First-principles data

HISS predicts that the complex formed by vanadium incorporated on the Si sublattice and the Si vacancy in 4H-carborundum (hk configuration on the Si sublattice, M = 0 μB (q = +1) and 1 μB (q = 0), metastable geometry in the +1 charge state) (remark: the same atoms are lower as another defect; the spin is unsure; may be a broken-symmetry spin state; a lower electronic state was found; such values missed their lab check) has a vertical emission energy if radiative (electron capture at charge +1) of 3.19 eV and a vertical photoionization energy (hole release from charge +1) of 0.49 eV.
HISS predicts that the complex formed by the O vacancy and the O vacancy (V(O)–V(O)) in monoclinic hafnium(IV) oxide [P2_1/c, No. 14] (4-fold Hf-coordinated O site (mean distance 2.20 Å) and 4-fold Hf-coordinated O site (mean distance 2.20 Å), total magnetic moment 0 μB for q = -2 and 1 μB for q = -3) (remark: the spin is unsure; a lower electronic state was found; the host also self-traps holes; such values missed their lab check) has a vertical emission energy if radiative (hole capture at charge -3) of 5.77 eV.